| Crystal | System | Functional | Bader charge of Cd (mean over 4 atoms 3.0 Å from the defect's centre) [e] | Bader charge of Te (mean over 11 atoms 4.6 Å from the defect's centre) [e] |
|---|---|---|---|---|
| sphalerite-type CdTe | Br_{Te}, q = +1 | r²SCAN | 0.65 | -0.59 |